DFT results

compound	space group	method	remark	result
Gd-Co-Ga compound GdCoGa₅	P4/mmm, #123	r2SCAN	metallic, and in good metals electrons carry most of the heat	bulk/shear modulus ratio 1.52; longitudinal sound velocity 4.76 km/s; transverse elastic wave velocity vt 2.82 km/s; mean sound speed 3.12 km/s; T_Debye 361 K; minimum lattice thermal conductivity 0.87 W/mK
Ta-Nb-Mn compound Ta₅NbMn₄	P4/mmm, #123	r2SCAN	-	N_5d(EF) of Ta in states/(eV·Ta atom) 0.26; N_4d(EF) of Nb in states/(eV·Nb atom) 0.76; N_3d(EF) of Mn in states/(eV·Mn atom) 0.28
Sc-Pd-Pt compound Sc₄Pd₂Pt	R3̄m, #166	r2SCAN	-	formation energy from the elements -0.88 eV atom⁻¹
yttrium nickel boride YNi₂B₂	C2/c, #15	r2SCAN	-	Im ε_inter at ħω = 3 eV 11; Im ε_inter at ħω = 5 eV 6.7